Compound	Symmetry	System	Theory	Remark	Result
SiH₄ on β-Si₃N₄(0001) (6.0 Si-H/nm², 6.0 NH/nm²)	-	molecular adsorption, coverage 0.67 nm⁻²	r2SCAN+rVV10	not checked against measurements	energy of adsorption, negative when adsorption is favorable -0.22 eV
near-interface Si dangling bond with two Si and one O back-bonds at SiO₂ on Si-strained Si₀.₇₅Ge₀.₂₅(001)	-	0.7 Å into the Si0.75Ge0.25 from interface 2, total charge +1, reaction: Si-H → bare Si + H in a nearby bond	HISS	one path at one site in one model; the same calculation in HSE06 missed its lab check	Ea,rev 0.86 eV
solid Ta(C5H10N)5 (C5H10N has SMILES C1CC[N-]CC1)	-	P21/c molecular crystal with 4 formula units in the primitive unit cell	rev-vdW-DF2	-	dens. 1.515 g cm⁻³; unit cell dimension along the unique axis 10.092 Å
monoclinic HfO2	P21/c	Tc on Hf's site, in its lowest form at each charge	r2SCAN meta-GGA	not checked against measurements	charge-state transition level (0/−1) referenced to the VBM 3.33 eV; ∂(ε(0/-1) − E_VBM)/∂P 18 meV/GPa; shift per unit pressure of the (0/-1) trap depth measured from the conduction band edge, EC − ET -13 meV/GPa
low-cristobalite SiO₂(101) (single-silanol coverage: 4.9 nm⁻²)	-	band of the rock of CH3 bonded to C (2 modes per cell) at the reacting site after the step O-H* + Ru(EtCp)(dmpd) → O-Ru(EtCp)* + Hdmpd (dmpd = 2,4-dimethylpentadienyl), 1.6 nm² per periodic cell	GGA-PBEsol	not checked against measurements; the product may have lower forms; rough, from few k-points	in-plane IR intensity per cell (x + y) 9.3 km/mol
intermediate of the gas-phase ligand exchange Cu(Me-amd) + BH3 → CuH + BH2N(C(CH3)(NCH3))(CH3)	-	singlet, with both the old and the new bonds; Me-amd: N,N'-dimethylacetamidinate	r2SCAN-D4//ωB97X-D3(BJ)	not checked against measurements	relative enthalpy ΔH at 298 K (isolated reactants taken as zero) -283.2 kJ/mol
pristine tungsten (100) surface	-	one impact of a neutral 8 eV He atom, θ = 0° from the surface normal, impact parameters b1 = 1.86 Å and b2 = 1.91 Å (both top-layer W), T_slab = 0 K, depth = 0 at the topmost host atom, negative above	r2SCAN molecular dynamics	one trajectory, not a mean	r(projectile–nearest atom) at t = 0.7 fs 3.51 Å; r(projectile–nearest atom) at t = 4 fs 2.98 Å; r(projectile–nearest atom) at t = 7.4 fs 2.51 Å; r(projectile–nearest atom) at t = 10.9 fs 2.13 Å; r(projectile–nearest atom) at t = 14.7 fs 1.89 Å; r(projectile–nearest atom) at t = 19.3 fs 1.62 Å
the gas-phase reaction CH2CHNH2 → CH2CHNH + H	-	-	CCSD(T)//PBE0-D3(BJ)	-	reaction enthalpy at 298 K 368.7 kJ/mol
H-covered Si(001)-2×1, strained by −1.5% in its plane	-	reaction H(g) + H* → H2(g) (abstraction by a radical) at a surface Si atom, in-plane supercell area 2.29 nm²	RPBE//r2SCAN+rVV10	not checked against measurements	reaction energy after desorption of the gaseous product, relative to the separated reactants -1.21 eV; ΔE_rxn from the separated reactants to the adsorbed products, prior to desorption -1.21 eV; E_des of the gaseous product 0.00 eV
monoclinic ZrO2	P21/c	interstitial N, charge +1	r2SCAN meta-GGA	such values missed their lab check	O 1s core-electron binding energy shift ΔCEBE referenced to defect-free bulk (initial-state model, mean of 2 atoms at a distance of 1.5 Å from the defect centre) 2.24 eV; initial-state chemical shift of the oxygen 1s binding energy for one atom 2.4 Å from the centre of the defect, referenced to the perfect lattice 0.21 eV; initial-state chemical shift of the oxygen 1s binding energy for one atom 2.5 Å from the centre of the defect, referenced to the perfect lattice 0.07 eV; initial-state chemical shift of the oxygen 1s binding energy for one atom 2.7 Å from the centre of the defect, referenced to the perfect lattice 0.08 eV; initial-state chemical shift of the oxygen 1s binding energy for one atom 2.8 Å from the centre of the defect, referenced to the perfect lattice 0.19 eV; initial-state chemical shift of the oxygen 1s binding energy for one atom 3.0 Å from the centre of the defect, referenced to the perfect lattice 0.34 eV
single V adatom on a defect-free, free-standing h-BN monolayer	-	relaxed adsorbed position, 72 atoms per periodic cell of the sheet	HSE06+rVV10 on r2SCAN+rVV10 geometries	-	E_HOMO − E_vac (atom side) -3.91 eV; LUMO energy referenced to vacuum at the atom-bearing face -1.57 eV
gaseous In(SH)3⁺	-	doublet, cation of: tris(sulfanyl)indium	ωB97X-D3(BJ)	-	Hirshfeld charge on In 0.68 e; least positive Hirshfeld charge on one sulfanyl ligand 0.04 e; most positive Hirshfeld charge on one sulfanyl ligand 0.14 e; Hirshfeld spin population on the In atom 0.01; lowest Hirshfeld spin population on one sulfanyl ligand -0.01; highest Hirshfeld spin population on one sulfanyl ligand 0.49
amorphous In-Ga-Zn oxide (In:Ga:Zn = 2:1:1)	-	O atom (bonded to 1 Ga and 2 Zn; 3.65 Å from the defect) at interstitial H (charge -1; as H on metal; nearest metals Zn at 1.6 Å, Zn at 1.7 Å, In at 2.6 Å, Ga at 2.9 Å and Zn at 3.2 Å)	r2SCAN meta-GGA	not checked against measurements; a learned potential made the glass; usually not the lowest form at this charge; includes a lasting rearrangement of the glass; without the cell's charged background, about 0.2 eV higher per unit of positive charge; with the core hole its sign may differ	initial-state O 1s core-level binding energy shift relative to the O average in the defect-free film -0.19 eV; initial-state contribution to the O 1s binding energy shift, referenced to the same atom with no defect present -0.13 eV
gas-phase reaction TiI4 → TiI3 + I	-	-	PBE0-D3(BJ)	-	bond dissociation enthalpy at 298 K 229.2 kJ/mol; ΔS of reaction at T = 298 K and p = 1 bar 152 J/(mol K)
HfH + Cl channel of gas-phase HfHCl dissociation	-	-	PBE0-D3(BJ)//ωB97X-D3(BJ)	not checked against measurements	bond dissociation energy at 0 K 5.25 eV
Ru_4 cluster adsorbed on Cu(111)	-	energetically preferred flat adsorption geometry	r2SCAN+rVV10	its magnetic state differs between methods	r_min(Ru-Ru) within the cluster 2.32 Å; distance to the nearest surface Cu atom 2.49 Å; sum of the Bader charges of the cluster atoms 0.00 e; μ_spin(cluster), Hirshfeld 5.6 μB; metal–support adhesion energy of the whole cluster, with the free cluster held in its adsorbed shape (positive if bound) 8.87 eV